Computed values

crystal; symmetry; case; theory; remark; result
initially unpassivated ruthenium (10-10) surface with fluorine adsorbed to an areal density of 17.4 atoms/nm²; -; reaction HF(g) → F(surface) + 1/2 H2(g), A = 0.92 nm² per surface cell; RPBE//r2SCAN+rVV10; "r2SCAN+rVV10 missed its lab check; a rebuilt layer, which a real surface needn't reach; its electronic state is in doubt; r2SCAN+rVV10's magnetism here may be an artefact"; avg. reaction energy, zero to current coverage 0.28 eV
2H-AlN; -; Ti–H complex (Ti_{Al}–H_{i}), charge -2, spin 1, about Cs symmetry, nucleus: Al with 4 N at 1.83 to 1.91 Å, 3.23 Å from the atom with the most spin, mean of 2 alike; HSE06; the isotropic part lacks core polarization; "isotropic ²⁷Al HFCC 5.45 MHz; ²⁷Al dipolar hyperfine coupling b (A∥ = a_iso + 2b) 0.52 MHz"
gaseous NtBu; -; name: tert-butylnitrene; G0W0@ωB97X-D3(BJ)//ωB97X-D3(BJ); not checked against measurements; "binding energy of occupied level 7, counted from the highest, with levels of like energy grouped 14.3 eV; binding energy of occupied level 8, counted from the highest, with levels of like energy grouped 15.0 eV; binding energy of occupied level 9, counted from the highest, with levels of like energy grouped 15.5 eV; binding energy of occupied level 10, counted from the highest, with levels of like energy grouped 15.8 eV; binding energy of occupied level 11, counted from the highest, with levels of like energy grouped 17.4 eV; binding energy of occupied level 12, counted from the highest, with levels of like energy grouped 18.0 eV"
clean Pt(111); -; ordered monolayer of the carboxylic acid C7H5F9O2 (R-COOH → RCOO* + ½ H2, R = 1H,1H,2H,2H-perfluorohexyl), 3.75 molecules/nm², 1 per cell; optB88-vdW on rev-vdW-DF2 geometries; "this kind of calculation missed its lab check; such changes were mostly too negative; noisy by about 0.05 eV"; coating-induced work function change 0.08 eV
rock salt MgO; -; Na–vacancy complex (Na_{Mg}–v_{O}), charge 0, spin 1/2, about C4v symmetry, nucleus: Na with 5 O at 2.21 to 2.22 Å, part of the defect, 4.27 Å from the atom with the most spin; HSE06; the isotropic part lacks core polarization; "²³Na isotropic hyperfine coupling constant 42.1 MHz; anisotropic HFCC b for Na-23 (A_parallel = a + 2b) 6.76 MHz"
Al2Au; No. 225; freestanding [110]-oriented nanowire, 0.57 nm in diameter,, 6 atoms per unit cell, composition Al4Au2; PBEsol on rescaled r2SCAN geometries; "partly reconstructed from the ideal cut; run without spin, though it may be magnetic"; density of states at the Fermi level 0.364 states/(eV atom)
rearranged form of bare monoclinic HfO2(001), then modified (added HCl: 2.8 per nm²); -; recoil ejection of HfCl from the surface, HfCl given 17.85 eV along the outward surface normal as one unit, bound by 5 Hf-O bonds, Hf 2.05 Å beneath the top atom, 1.06 nm² cell, T = 0 K, one MD run, leaving fragment counted as the kicked atoms and any ligands that stayed on them, without those that detached; r2SCAN molecular dynamics; -; "magnetization inside the outgoing fragment's atomic spheres at 13.3 fs 0.00 μB; magnetization inside the outgoing fragment's atomic spheres at 26.8 fs 0.00 μB; magnetization inside the outgoing fragment's atomic spheres at 41.8 fs 0.00 μB; magnetization inside the outgoing fragment's atomic spheres at 56.8 fs 0.00 μB; magnetization inside the outgoing fragment's atomic spheres at 74.8 fs 0.00 μB; magnetization inside the outgoing fragment's atomic spheres at 95.8 fs 0.00 μB"
amorphous In-Ga-Zn-O (In:Ga:Zn = 3:2:1); -; H on metal at an O vacancy holding two H (charge 0); LAK on r2SCAN geometries; "such values missed their lab check, which had only other elements; a learned potential made the glass; some sites include a lasting rearrangement of the glass"; "arithmetic mean of the ²H C_Q magnitudes at 16 sites 0.074 MHz; lowest absolute value of C_Q(²H) across 16 sites 0.049 MHz; maximum magnitude of the ²H quadrupolar coupling constant C_Q over 16 sites 0.111 MHz; SD (1σ) of abs(C_Q) for ²H over 16 sites 0.015 MHz; ²H quadrupole coupling constant magnitude C_Q averaged over the 3 sites where the ²H bonds to 1 Ga and 1 Zn 0.084 MHz; ²H quadrupole coupling constant magnitude C_Q averaged over the 6 sites where the ²H bonds to 1 In and 1 Ga 0.069 MHz"
gas-phase reaction Hf(CH3O)(MeCp)2(CH3) + cyclo[OSiH2OSiH2OSiH2] → Hf(OSiH2OSiH2OSiH2CH3)(CH3O)(MeCp)2; -; "second reactant: a molecular model of a siloxane ring of three Si; surface modeled: silica"; transition-state theory with Eckart tunneling on r2SCAN-D4//ωB97X-D3(BJ); "not checked against measurements; part of the path wasn't followed, so the barrier may be higher"; "log10 of the bimolecular rate constant in cm³/(molecule·s) at 100 °C (high-pressure limit) -30.3; log10 of the bimolecular rate constant in cm³/(molecule·s) at 200 °C (high-pressure limit) -27.4; log10 of the bimolecular rate constant in cm³/(molecule·s) at 300 °C (high-pressure limit) -25.5; log10 of the bimolecular rate constant in cm³/(molecule·s) at 400 °C (high-pressure limit) -24.1"
wurtzite-structure AlN containing 16.7 at.% beryllium and 16.7 at.% silicon relative to total cations; -; zero external stress, single Al32Be8Si8N48 SQS cell, lowest-lying free (unconstrained) switching path found, 48-f.u. cell; r2SCAN+rVV10; -; "volume per cation site at the transition state 19.87 Å³; lattice parameter ratio c/a of the transition-state structure 1.621; calculated band-gap energy (at the transition state) 4.08 eV"
hydroxylated wurtzite ZnO(0001), with 5.6 bridging OH per nm²; -; Si atom (bonded to 2 N and 2 C, and to O of the surface) of intact adsorbed SiMe2(NMe2)2, coverage 0.92 per nm²; r2SCAN on r2SCAN+rVV10 geometries; "the slab has an unscreened polarization field; a bond of the surface opens"; "Bader effective charge of silicon in the ground state 2.94 e; QTAIM charge of Si in the presence of the core hole, including the hole's charge 2.32 e; adsorbate Bader electron gain in the core-hole state (overstates charge transfer) 0.29"
amorphous Si3N4 with 4.3 NH2 and 4.3 NH per nm²; -; "band of the C-H stretch of CH3 bonded to N (the highest in wavenumber of 3 such; 2 modes per cell) at the reacting site after the step N-H* + Hf(NMe2)4 → N-Hf(NMe2)3* + HNMe2, 1.2 nm² cell"; PBEsol; "such values missed their lab check in r2SCAN+rVV10; one small patch, and a learned potential made the glass; the product may have lower forms"; harmonic band position averaged over modes with intensities as weights 2988 cm⁻¹
diamond cubic Si; Fd-3m; Ga on Si's site next to interstitial Ni, charge 0, spin 1/2, about Cs symmetry, nucleus: Si with 4 Si at 2.34 to 2.36 Å, 4.51 Å from the atom with the most spin, mean of 2 alike; HSE06; -; "spin-up minus spin-down electron count in the atom's Voronoi cell 0.019 electrons; site-projected net spin of s character (PAW sphere) 0.002 electrons; p-orbital spin population in the atom's PAW sphere 0.009 electrons"
Ta(110) with 0.8 Br per nm² on its terrace; -; etch step *TaBr + *Br → TaBr2(g) (the Ta is an adatom, and takes Br from the terrace), 1.23 nm² cell; r2SCAN+rVV10; not checked against measurements; reaction energy to the adsorbed products, before desorption 0.34 eV
amorphous In-Ga-Zn-O (In:Ga:Zn = 2:1:3); -; "O atom (bonded to 2 In and 1 Zn; 3.36 Å from the defect) at an O vacancy (charge +2; the missing O was bonded to 2 In and 1 Zn; nearest metals Zn at 2.3 Å, In at 2.3 Å, In at 2.8 Å, In at 3.1 Å and In at 3.2 Å)"; r2SCAN; "not checked against measurements; a learned potential made the glass; without the cell's charged background, about 0.2 eV higher per unit of positive charge; with the core hole its sign may differ"; "initial-state contribution to the O 1s binding energy shift from the average over O atoms in the defect-free film -0.27 eV; ΔEB(O 1s, initial state) with respect to the same site in the defect-free cell 0.11 eV"
one zinc atom incorporated on the titanium sublattice of Ti5Si3 at 1.1 Å below the Si/Ti-terminated (0001) face; -; relaxed Zn position: off-site; rev-vdW-DF2; this method missed its lab check on pure metals; "Zn_Ti defect formation energy with chemical potentials from solid Zn and solid Ti 1.67 eV; segregation energy relative to the equivalent site 3.8 Å below the surface (negative if this site is favored) 0.10 eV"
fluorosilicate glass (SiOF) with 7% F (modelled as Si36F8O68); -; reaction Si-O + H2S → Si-SH + H-O of one molecule with one Si-O bond, at one 1.61 Å bond picked as typical, with the attacked Si bonded to 4 O, and the leaving O to 2 Si at an angle of 168° to the bond, in the product; r2SCAN+rVV10; the glass is a bond-switching model; "r(Si_attacked–O_leaving) 2.89 Å; Si(attacked)–S(molecule) distance 2.11 Å; d(S_molecule–H_transferred) 3.51 Å; O(leaving)–H(transferred) distance 0.97 Å"
one Sr atom on free-standing monolayer 1H-MoSe2 with one Mo vacancy; -; -; HSE06+rVV10 on r2SCAN+rVV10 geometries; the same calculation in r2SCAN+rVV10 missed its lab check; "binding strength at the deepest site, measured from the isolated atom (positive if bound) 5.42 eV; ETS (through-sheet penetration, free atom = 0) -3.71 eV; lowest-energy-site energy with respect to an adatom on the pristine monolayer -4.12 eV; saddle-point energy for permeation through the sheet, relative to an adatom on the pristine sheet -2.40 eV"
gaseous Nb(NtBu)H2; -; name: (tert-butylimido)dihydridoniobium; binary-encounter-Bethe (BEB) theory on G0W0 levels//ωB97X-D3(BJ); not checked against measurements; "total ionization cross section at an incident electron energy of 50 eV 20.2 Å²; total ionization cross section at an incident electron energy of 70 eV 21.0 Å²; total ionization cross section at an incident electron energy of 100 eV 20.1 Å²; total ionization cross section at an incident electron energy of 200 eV 15.7 Å²; total ionization cross section at an incident electron energy of 500 eV 9.10 Å²; total ionization cross section at an incident electron energy of 1000 eV 5.49 Å²"
gas-phase addition Rh(Me-amd)(CO)2 + Cl2 = Rh(Me-amd)Cl2(CO)2; -; Me-amd: N,N'-dimethylacetamidinate; PBE0-D3(BJ)//ωB97X-D3(BJ); "the same calculation in ωB97M-V missed its lab check on activation energies; spin-contaminated"; singlet TS enthalpy relative to isolated reactants (T = 298 K) 23.6 kJ/mol
AlIr; No. 221; Zr substitutional on Al; r2SCAN; a structure wasn't relaxed in its final electronic state; "QTAIM atomic charge q(Zr) 1.78 e; Zr magnetic moment 0 μB; relaxation volume ΔV_rel 10.5 Å³; minimum Zr-Ir distance 2.66 Å; minimum Zr-Al distance 3.02 Å"
bare anatase TiO2(101); -; "surface Ti atom (bonded to 5 O, and to O of the adsorbate; 0.8 Å below the adsorbate-free surface's top heavy atom; one of 2 alike) beside intact adsorbed RuO4, coverage 0.86 per nm²"; PBEsol ΔSCF on r2SCAN+rVV10 geometries; "its lab check passed, but had no case like this; less sure for a transition metal in a compound"; XPS chemical shift of Ti 2p3/2 from the substrate component -0.10 eV
reaction Ni(CH2CHCH2)(Cp)* → Ni(CH2CHCH)(Cp)* + H* on Ni/Si-terminated NiSi(111) precovered with 2.6 H per nm²; -; lateral cell area: 1.16 nm²; harmonic transition-state theory on r2SCAN+rVV10//rev-vdW-DF2; "the same calculation in rev-vdW-DF2 missed its lab check on clean surfaces' barriers; the surface itself rearranges; the layer rearranges into a higher form than its reference, and a lower one may exist; may be too fast, as any rise to the separated fragments isn't counted"; log10 of the reactive uptake coefficient at 300 °C, excluding site blocking by the layer -2.2
rhombohedral LaAlO3; R-3c; Ni on Al's site, charge +1, atom: Al with 6 O at 1.87 to 1.98 Å, 3.8 Å from the defect; HSE06 ΔSCF on r2SCAN geometries; such values missed their lab check, which had only other elements; binding-energy shift of the Al 2p photoemission peak from its position in the defect-free material 0.19 eV